When a Si vacancy with added H near the interface of Si3N4 on Si(001) (1.2 Å into the Si from interface 1) is calculated with HISS (remark: one site in one model; the defect moves or rebonds away from this site; includes a wider rearrangement of the stack; the passivant doesn't stay bonded at the defect; its rebonding leaves an atom further out short of a bond; its depth differs with its charge; not checked against measurements), the binding energy with respect to atomic H (positive = exothermic binding), q = +1 → +1 is 4.18 eV.

We ran HISS on an O vacancy with added H near the interface of amorphous HfO2 on amorphous SiO2 (0.8 Å into the amorphous SiO2 from interface 1) (remark: one site in one model; includes a wider rearrangement of the stack; not checked against measurements) and found that its binding energy with respect to atomic H (positive = exothermic binding), q = -1 → -1 is 4.52 eV.

We ran DFT (r2SCAN) on an O dangling bond (backed by one Si) with added H near the interface of SiO2 on 3C-SiC(001) (depth in a-SiO₂ = 3.6 Å, relative to interface 1) (remark: one site in one model; a lower structure may be missing; the same calculation in HSE06 missed its lab check) and found that its binding energy with respect to atomic H (positive = exothermic binding), q = 0 → 0 is 5.54 eV and its binding energy (positive if bound) relative to a free H atom (Fermi level at the VBM of 3C-SiC) is 5.54 eV.

When N_O with added H near the a-Al₂O₃/a-InGaZnO₄ interface (depth in a-InGaZnO₄ = 6.5 Å, relative to interface 1) is calculated with hybrid DFT (HSE06) (remark: one site in one model; includes a wider rearrangement of the stack; the passivant doesn't stay bonded at the defect; an unsure charge correction; not checked against measurements), the binding energy with respect to atomic H (positive = exothermic binding), q = +4 → +4 is 4.12 eV.

We ran hybrid DFT (HSE06) on Ge on Ga's site with added H near the interface of Si3N4 on the polar faces of GaN (3.2 Å deep in GaN, interface 1, Ga-face (0001) GaN/Si₃N₄) (remark: one site in one model; the passivant doesn't stay bonded at the defect; its depth differs with its charge; not checked against measurements) and found that its binding energy with respect to atomic H (positive = exothermic binding), q = +1 → +1 is 0.62 eV.

We ran HISS on In on Si's site with added H near the interface of SiO2 on Si0.75Ge0.25(001) strained to Si (distance from interface 1 into the Si₀.₇₅Ge₀.₂₅: 3.5 Å) (remark: one site in one model; not checked against measurements) and found that its binding energy with respect to atomic H (positive = exothermic binding), q = 0 → 0 is 2.47 eV, its hydrogen binding energy referenced to the free atom (Fermi energy at the Si₀.₇₅Ge₀.₂₅ valence-band maximum, positive if favourable) is 2.47 eV, its binding energy relative to an isolated H atom with the Fermi level at midgap of Si₀.₇₅Ge₀.₂₅ (positive = bound) is 1.90 eV and its H removal energy referenced to the free atom at E_F = E_v + E_g of Si₀.₇₅Ge₀.₂₅ (positive if bound) is 1.31 eV.

When F on N's site with added H near the interface of Al2O3 on GaN(0001) (4.7 Å deep in GaN, interface 1, Ga-face (0001) GaN/Al₂O₃) is calculated with hybrid DFT (HSE06) (remark: one site in one model; not checked against measurements), the binding energy with respect to atomic H (positive = exothermic binding), q = +1 → +1 is 2.68 eV, the binding energy relative to an isolated H atom with the Fermi level at midgap of GaN (positive = bound) is 1.51 eV and the H removal energy referenced to the free atom at E_F = E_v + E_g of GaN (positive if bound) is 1.87 eV.

When nitrogen substituting for silicon with added hydrogen close to the interface between Si₄O₅N₂ and Si(001) (located in Si, interface 1 at a distance of 7.3 Å) is calculated with hybrid DFT (HSE06) (remark: one site in one model; the passivant doesn't stay bonded at the defect; not checked against measurements), the binding energy with respect to atomic H (positive = exothermic binding), q = 0 → 0 is 2.88 eV, the E_b vs. free H atom (E_F = E_V of Si, positive if bound) is 2.67 eV, the E_b vs. free H atom (E_F at Si midgap, positive if bound) is 2.88 eV and the H detachment energy to a free atom (electron chemical potential at the Si conduction band bottom, positive if bound) is 2.66 eV.

We ran DFT (r2SCAN) on carbon substituting for silicon with added hydrogen close to the interface between HfO₂ and Si(001) (top interface HfO₂/Si(001), no. 1, 3.2 Å on the Si side) (remark: one site in one model; not checked against measurements) and found that its binding energy with respect to atomic H (positive = exothermic binding), q = 0 → 0 is 2.01 eV.

When N on O's site with added H near the interface of amorphous HfO2 on amorphous In3GaZn2O8 (0.5 Å into the amorphous In3GaZn2O8 from interface 1) is calculated with DFT (r2SCAN) (remark: one site in one model; includes a wider rearrangement of the stack; its depth differs with its charge; the passivant doesn't stay bonded at the defect; a nearby site is lower; a lower state of another sort isn't counted; not checked against measurements), the binding energy with respect to atomic H (positive = exothermic binding), q = +4 → +4 is 3.60 eV.

When C_O with added H near the a-Al₂O₃/a-InGaZn₄O₇ interface (depth in a-InGaZn₄O₇ = 1.9 Å, relative to interface 1) is calculated with hybrid DFT (HSE06) (remark: one site in one model; includes a wider rearrangement of the stack; the passivant doesn't stay bonded at the defect; its depth differs with its charge; not checked against measurements), the binding energy with respect to atomic H (positive = exothermic binding), q = +2 → +2 is 2.09 eV.

When an N vacancy with added H near the interface of Al2O3 on Al0.25Ga0.75N(0001) (1.5 Å into the Al0.25Ga0.75N from interface 1, the Ga face, (0001), of Al0.25Ga0.75N against Al2O3) is calculated with HISS (remark: one site in one model; the defect moves or rebonds away from this site; not checked against measurements), the binding energy with respect to atomic H (positive = exothermic binding), q = +1 → +1 is 0.44 eV.

We ran hybrid DFT (HSE06) on defect complex of an oxygen vacancy and an added hydrogen atom near the a-HfO₂/a-Al₂O₃ heterointerface (depth in a-Al₂O₃ = 0.9 Å, relative to interface 1) (remark: one site in one model; a lower structure may be missing; the passivant doesn't stay bonded at the defect; includes a wider rearrangement of the stack; its depth differs with its charge; not checked against measurements) and found that its binding energy with respect to atomic H (positive = exothermic binding), q = +2 → +2 is 0.96 eV.

When a Se vacancy plus one H atom near the interface of amorphous Al₂O₃ on monolayer WSe₂ (1L-WSe₂ side of interface 1, defect-interface separation 1.6 Å) is calculated with HSE06+D3(BJ) (remark: one site in one model; includes a wider rearrangement of the stack; not checked against measurements), the binding energy with respect to atomic H (positive = exothermic binding), q = -1 → -1 is 2.79 eV, the binding energy with respect to atomic H (positive = exothermic binding), q = -2 → -2 is 2.65 eV and the atomic H binding energy (positive if bound), E_F at the CBM of single-layer WSe₂ is 2.79 eV.

We ran DFT (r2SCAN) on Mg on Ga's site with added H near the interface of amorphous Al2O3 on β-Ga2O3(-201) (2.2 Å deep, β-Ga₂O₃ side of interface 1) (remark: one site in one model; its depth differs with its charge; not checked against measurements) and found that its binding energy (positive if bound) relative to a free H atom (Fermi level at the VBM of β-Ga2O3) is 5.09 eV, its binding energy (positive if bound) relative to a free H atom (Fermi level at mid-gap of β-Ga2O3) is 3.58 eV and its binding energy (positive if bound) relative to a free H atom (Fermi level at the CBM of β-Ga2O3) is 2.07 eV.

We ran HISS on a Ge dangling bond (backed by three O) with added H near the interface of GeO2 on Ge(110) (2.0 Å into the amorphous GeO2 from interface 2) (remark: one site in one model; a lower structure may be missing; not checked against measurements) and found that its binding energy with respect to atomic H (positive = exothermic binding), q = 0 → 0 is 3.59 eV, its E_b vs. free H atom (E_F = E_V of Ge, positive if bound) is 3.59 eV, its E_b vs. free H atom (E_F at Ge midgap, positive if bound) is 3.59 eV and its H detachment energy to a free atom (electron chemical potential at the Ge conduction band bottom, positive if bound) is 3.50 eV.

When a V_Si–H complex near the interface of HfSiO₄ on Si(001) (top interface HfSiO₄/Si(001), no. 1, 3.1 Å on the Si side) is calculated with HISS (remark: one site in one model; includes a wider rearrangement of the stack; the defect moves or rebonds away from this site; its depth differs with its charge; not checked against measurements), the E_b vs. free H atom (E_F = E_V of Si, positive if bound) is 2.25 eV.

When an O vacancy with added H near the interface of amorphous ZrO2 on amorphous SiO2 (1.2 Å into the amorphous ZrO2 from interface 1) is calculated with HISS (remark: one site in one model; the defect moves or rebonds away from this site; a lower structure may be missing; the passivant doesn't stay bonded at the defect; includes a wider rearrangement of the stack; not checked against measurements), the binding energy with respect to atomic H (positive = exothermic binding), q = +2 → +2 is 0.85 eV.

When V_Ga + H near the interface of an amorphous HfO₂ film on amorphous InGa₃Zn₂O₈ (depth in a-InGa₃Zn₂O₈ = 3.0 Å, relative to interface 1) is calculated with hybrid DFT (HSE06) (remark: one site in one model; the defect moves or rebonds away from this site; includes a wider rearrangement of the stack; the passivant doesn't stay bonded at the defect; not checked against measurements), the binding energy with respect to atomic H (positive = exothermic binding), q = +3 → +3 is 5.11 eV.

We ran hybrid DFT (HSE06) on an O vacancy with added H near the interface of amorphous SiO₂ on β-Ga₂O₃(-201) (1.0 Å deep, β-Ga₂O₃ side of interface 1) (remark: one site in one model; the passivant doesn't stay bonded at the defect; its depth differs with its charge; not checked against measurements) and found that its binding energy with respect to atomic H (positive = exothermic binding), q = +2 → +2 is 1.18 eV.

When C_O with added H near the a-SiO₂/a-InGaZnO₄ interface (depth in a-InGaZnO₄ = 2.5 Å, relative to interface 2) is calculated with DFT (r2SCAN) (remark: one site in one model; includes a wider rearrangement of the stack; its depth differs with its charge; not checked against measurements), the binding energy with respect to atomic H (positive = exothermic binding), q = +1 → +1 is 3.90 eV, the binding energy with respect to atomic H (positive = exothermic binding), q = 0 → 0 is 3.27 eV and the binding energy with respect to atomic H (positive = exothermic binding), q = -1 → -1 is 4.20 eV.

We ran HISS on Si_Hf with added H near the a-HfO₂/a-InGaZnO₄ interface (depth in a-HfO₂ = 2.6 Å, relative to interface 1) (remark: one site in one model; includes a wider rearrangement of the stack; not checked against measurements) and found that its energy required to remove the H atom to a free atom, with the Fermi level at the VBM of amorphous InGaZnO₄ is 6.07 eV and its energy required to remove the H atom to a free atom, with the Fermi level at midgap of amorphous InGaZnO₄ is 4.29 eV.

We ran hybrid DFT (HSE06) on phosphorus substituting for silicon with added hydrogen close to the interface between SiO₂ and Si(001) (located in Si, interface 1 at a distance of 2.7 Å) (remark: one site in one model; includes a wider rearrangement of the stack; its depth differs with its charge; not checked against measurements) and found that its binding energy with respect to atomic H (positive = exothermic binding), q = +1 → +1 is 0.93 eV.

We ran DFT (r2SCAN) on defect complex of an oxygen vacancy and an added hydrogen atom near the a-ZrO₂/a-Al₂O₃ heterointerface (depth in a-Al₂O₃ = 0.9 Å, relative to interface 1) (remark: one site in one model; includes a wider rearrangement of the stack; a nearby site is lower; a lower state of another sort isn't counted; not checked against measurements) and found that its binding energy with respect to atomic H (positive = exothermic binding), q = +1 → +1 is 3.59 eV.